[transition-state theory on ωB97M(2)//ωB97M-V] gas-phase reaction Se(OiPr)2 + NH3 → Se(NH2)(OiPr) + iPrOH (remark: not checked against measurements; the barrier from the reactants' complex may be much higher): log10(k′/s⁻¹), with k′ the pseudo-first-order rate constant at 100 Pa co-reactant and 200 °C = -14.0, log10(k′/s⁻¹), with k′ the pseudo-first-order rate constant at 100 Pa co-reactant and 300 °C = -11.1, log10(k′/s⁻¹), with k′ the pseudo-first-order rate constant at 100 Pa co-reactant and 400 °C = -9.1
[r²SCAN+rVV10] amorphous SiOCN with 11% H (modelled as Si40O40N18C10H14), reaction Si-C + HF → Si-F + H-C of one molecule with one Si-C bond, at one 1.86 Å bond picked as typical, with the attacked Si bonded to 2 O, 1 N and 1 C, and the leaving C to 2 H and 2 Si at angles of 109°, 110° and 112° to the bond (remark: barely checked against measurements; the glass is a bond-switching model; probably about 0.2 eV too low, to judge by coupled cluster on molecules): TS energy (relative to the isolated molecule and bare glass) = 1.30 eV, ETS − E(lowest state of the molecule beside the bond) = 1.54 eV
[r²SCAN+rVV10] I41/amd TiO2 (anatase) as a freestanding (110) slab 18 cation layers thick, pristine surface (remark: not checked against measurements; the k-mesh can miss a band edge): ionisation potential averaged over the two faces = 7.26 eV, Eea averaged over the two sides = 4.66 eV, calculated energy gap (counting any surface states) = 2.6 eV
[r²SCAN+rVV10] wurtzite Al0.75Sc0.25N with titanium substituted on 18.8% of cation sites and a compensating cation-vacancy concentration of 6.25% of cation sites, fully relaxed, single Al24Sc12Ti9N48 SQS, single domain: electronic (clamped-ion) part of the piezoelectric coefficient e33 = -0.32 C/m2, internal-relaxation part of the piezoelectric stress coefficient e33 = 3.86 C/m2, clamped-ion elastic constant C33 = 346 GPa
[LAK on r²SCAN geometries] a-InGaZnO4, O atom (neighbours Ga at 1.90 Å (which has 3 O), Ga at 1.94 Å (4 O), Zn at 2.12 Å (3 O), In at 2.27 Å (6 O); 2.58 Å from the defect) at an O vacancy holding two H (charge 0; as two H on metals; the missing O was bonded to 2 Ga and 1 Zn; nearest metals Ga at 1.7 Å, Ga at 1.9 Å, Zn at 2.0 Å, Zn at 3.8 Å and In at 3.9 Å) (remark: such values missed their lab check; a learned potential made the glass): ¹⁷O quadrupolar coupling constant C_Q = 3.89 MHz, quadrupolar asymmetry parameter ηQ = 0.85
[a collision-limit estimate on ωB97M-V//PBE0-D3(BJ)] gas-phase reaction FeCpEt(CO)2 → FeEt(CO)2 + Cp (remark: not checked against measurements; unsure, as CCSD(T) disagrees): log₁₀ of the upper-bound high-pressure-limit rate coefficient in s⁻¹ at 200 °C = -14.3, log₁₀ of the upper-bound high-pressure-limit rate coefficient in s⁻¹ at 300 °C = -8.2, log₁₀ of the upper-bound high-pressure-limit rate coefficient in s⁻¹ at 400 °C = -4.0
[DD-r²SCAN] zinc-blende GaP [F-43m], interstitial H, in its lowest form at each charge (remark: not checked against measurements): algebraically smallest eigenvalue of Pij, the elastic dipole tensor, in the -1 charge state with EF at the valence-band edge (positive if the crystal expands) = 0.0 eV, intermediate principal component of the defect elastic dipole in charge state -1, Fermi energy at the valence-band maximum, positive for a defect that expands the host = 2.1 eV, largest principal value of the elastic dipole tensor in charge state -1 with the Fermi level at the VBM (positive for lattice expansion) = 2.1 eV
[CCSD(T)//ωB97X-D3(BJ)] EI fragmentation pathway LuO + e⁻ → Lu⁺ + O + 2e⁻ (gas phase) (remark: not checked against measurements): thermochemical onset at 0 K = 11.91 eV
[r²SCAN+rVV10] surface-hydroxylated α-Al2O3(0001) with bridge-bonded OH at an areal density of 15.3 nm⁻², band of the skeletal bend at Al bonded to six O (mixed with the Al-O stretch of OH bonded to two Al and Mo; Al-O stretch of O bonded to two Al and Mo; one mode per cell) at the reacting site after the step O-H* + O-MoF5* → (O)2MoF4* + HF (earlier: MoF6 binds at O-H and loses F as HF), simulation cell of 1.4 nm² (remark: not checked against measurements; the product may have lower forms; less sure, as it couples to atoms that were held): out-of-plane IR intensity per cell = 5.1 km/mol
[PBE0-D3(BJ)] the gas-phase reaction GeH3(OiPr) → GeH3(OH) + propene (remark: not checked against measurements): 298 K reaction enthalpy = 69.4 kJ/mol, reaction entropy at 298 K and 1 bar = 169 J/(mol K)
[rev-vdW-DF2] Ni(acac)2 adsorbed on Al/Ni-terminated NiAl(110), acac: acetylacetonate: ΔE_ZPE,ads = -0.06 eV, net adsorbate charge (Bader partitioning of the electron density) = -0.90 e, work function change upon adsorption at one adsorbate per 1.64 nm² = -0.93 eV, highest harmonic vibrational frequency of the adsorbate = 3099 1/cm
[rev-vdW-DF2] SiH2I adsorbed on Si-terminated tetragonal WSi2(112) (remark: this method missed its lab check; some starts fell apart, so it may be short-lived): ΔEf (vs. SiH4(g), HI(g), H2(g)) = -1.74 eV
[HSE] one N atom replacing one O atom in amorphous In-Ga oxide (In:Ga atomic ratio 1:1), at an O site originally bonded to Ga at 1.82 Å, In at 2.03 Å, Ga at 2.11 Å (remark: a learned potential made the glass; not checked against measurements, and a related check on crystals missed; one site in one model; includes a lasting rearrangement of the glass): transition level ε(+/-) measured from the VBM = 2.03 eV
[r²SCAN+rVV10] otherwise H-covered 2×1 Si(001) under an in-plane strain of +1.5%, reaction Cl* + H* → HCl(g) (recombinative desorption) at neighbouring atoms of two dimers in one row (Si-Cl and Si-H), surface supercell of 2.44 nm² (remark: not checked against measurements): ΔE_rxn (separated products) = 3.13 eV, ΔE(ads. products), pre-desorption reaction energy = 2.93 eV, energy cost of desorbing the gaseous product from the surface = 0.20 eV
[r²SCAN on r²SCAN+rVV10 geometries] OH-terminated m-HfO2(-111) (terminal OH: 2.3 nm⁻², bridging OH: 2.3 nm⁻²), surface O atom (bonded to H and 2 Hf, and to Si of the adsorbate; 0.2 Å below the adsorbate-free surface's top heavy atom) beside intact adsorbed trisilylamine, 0.76 nm⁻² coverage: ground-state partial charge on O from Bader analysis = -1.42 e, atoms-in-molecules (AIM) charge on O with the core vacancy present and its charge counted = -0.88 e
[r²SCAN+rVV10] SiH3(NMe2) adsorbed on diamond(100)-(2×1), with one H on each dimer atom, adsorbed without dissociation, 0.99/nm²: surface deformation energy = 0.00 eV, adsorbate preparation energy = 0.00 eV, interaction term of the adsorption energy, with adsorbate and surface in their deformed geometries = -0.41 eV, non-local van der Waals contribution to the adsorption energy = -0.30 eV